Calculated properties

* Al1 Bi1 Cl6 in No. 148: PBEsol compression modulus 28 GPa
* Fe3 Ge4 Ru1 Y2 in No. 21: MACE-MPA-0 (machine-learned potential) lowest Γ-point phonon frequency excluding acoustic modes (imaginary reported as negative) 38.93 cm^-1
* Ag8 Cu1 La10 Zn1 in No. 139: r2SCAN formation energy -0.25 eV atom⁻¹
* Co3 Mo1 Nb2 in No. 166: r2SCAN crystal density 9.357 g/cm3, average nearest-neighbor distance ⟨d_NN⟩ 2.548 angstrom, unit-cell edge length a 4.909 angstrom, lattice parameter c 11.70 angstrom, mean distance between the cobalt site and the 6 closest atoms 2.440 angstrom
* Cd2Pb3Sn3S8 in Pmm2, +0.5% uniaxial strain along [100]: PBEsol energy relative to the unstrained structure 0.094 meV/atom, axial stress under uniaxial loading (tensile positive) 0.333 GPa
* C6 Cr1 Si4 Zr1 in No. 25, -2% uniaxial strain along [001]: PBEsol atomic volume 11.1 Å³/atom
* Cd1 S6 Zn5 in No. 146, +3% uniaxial strain along [11-20]: PET-OMat-S+D3(BJ) (machine-learned potential) energy relative to the unstrained structure 4.609 meV/atom, axial stress under uniaxial loading (tensile positive) 2.433 GPa
* Au2 Ge2 Sc1 Y1 in No. 156: PET-MAD-S 1.6 (machine-learned potential) atomic volume 19.8 Å³/atom
* B2 La1 V2 in No. 139: PET-OMat-S (machine-learned potential) lowest Γ-point phonon frequency excluding acoustic modes (imaginary reported as negative) 111.6 cm^-1
* Mg1 Mo2 N4 Zn1 in No. 164: RPA@r2SCAN formation energy -0.60 eV atom⁻¹
* Au1 Ni2 Pd9 in No. 123, at 6 GPa: LDA density of states N(E) averaged over approximately E_F ± 0.4 eV 1.506 states/eV per atom, spin polarization around the Fermi energy -27.53 %, highest spin magnetic moment among all atomic sites 0.777 μ_B
* Ge8 Pd3 Pt3 in No. 10, P2/m order with 100% unlike pairs: r2SCAN density of states N(E) averaged over approximately E_F ± 0.4 eV 0.333 states/eV per atom
* Nb1 S3 in No. 63: rVV10 formation energy -0.92 eV atom⁻¹
* Li2BaSiO4 in I-42m, on the lattice of Li2BaGeO4: PBEsol electron effective mass m* 0.48 m_e
* Al1 Mn1 Si1 in No. 62: MACE-MPA-0 (machine-learned potential) (remark: without LO-TO splitting) ω_max(Γ) 442 cm^-1
* Al2 As1 Ga4 Sb5 in No. 5, -0.5% biaxial strain in the (001) plane: r2SCAN hole effective mass m_h* harmonically averaged over directions 0.146 m_e, energy relative to the unstrained structure 0.524 meV/atom, avg. in-plane stress (+ = tension) -0.559 GPa
* SnGe7 in P-4m2: GFN1-xTB (tight binding) elastic stiffness constant C44 35.54 GPa, Voigt-Reuss-Hill Poisson ratio ν_VRH 0.309, estimated Vickers hardness (empirical correlation) 4.539 GPa, polycrystalline longitudinal elastic wave velocity v_l 4.591 km s⁻¹, S-wave velocity of the polycrystalline material 2.413 km s⁻¹, elastic Debye temperature θ_D 274.0 K
* Zn3InAlTe6 in R3: GW (G0W0@HSE06) calculated E_g (direct) 2.346 eV
* vacancy-ordered double perovskite Rb2SeBr6: PBEsol atomic volume 31.9 Å³/atom
* H4 V1 in No. 15, on the lattice of SnH4: LDA density of states N(E) averaged over approximately E_F ± 0.2 eV 0.970 states/eV per atom, spin polarization around the Fermi energy 100 %, highest spin magnetic moment among all atomic sites 1.016 μ_B
* Fe2 Mg1 O9 Sr3 in No. 164, -4.5% biaxial strain in the (0001) plane: PBEsol+SOC highest spin magnetic moment among all atomic sites 2.147 μ_B, maximum absolute site-resolved orbital moment m_orb 0.002 μ_B
* BaAg2Ge2 in I4/mmm: MVS density of states N(E) averaged over approximately E_F ± 0.2 eV 0.358 states/eV per atom
* Ge1 O1 Rb1 in No. 139: r2SCAN+rVV10 calculated E_g 0.00 eV
* Fe1 Pd1 Pt2 in No. 47, on the lattice of FePt2Ni: HSE06 calculated E_g 0.00 eV
* C3H5NTe2 in No. 2: DD-r2SCANH calculated E_g 3.50 eV
* SrMg2P2 in I4/mmm: TASK electron effective mass m* 0.29 m_e
* Li3YBi2 in P-3m1: SevenNet-0 (machine-learned potential) atomic volume 23.0 Å³/atom
* Ca3MgMo4O16 in C2, +3% shear strain between [001] and [010]: HSEsol calculated E_g 4.19 eV
* Mg2PtAl in P63/mmc: HSE06 elastic stiffness constant C33 132.5 GPa, elastic stiffness constant C44 58.40 GPa, Voigt-Reuss-Hill Poisson ratio ν_VRH 0.270, polycrystalline longitudinal elastic wave velocity v_l 5.108 km s⁻¹, S-wave velocity of the polycrystalline material 2.869 km s⁻¹, elastic Debye temperature θ_D 364.6 K
* Al1 Ir1 Mo1 Rh1 in No. 47: OFR2 density of states N(E) averaged over approximately E_F ± 0.2 eV 1.031 states/eV per atom, mean carrier speed at the Fermi energy 3.197 10⁵ m/s
* antiperovskite Ca3SnO in No. 221, at 2 GPa: r2SCAN+D3(BJ) (remark: doubtful: the gap is so narrow that the bands may be crossed or inverted) calculated E_g 0.07 eV
* Al8 Cu3 Ti1 in No. 21: r2SCAN maximum distance from Ti to its first-shell neighbors 2.635 angstrom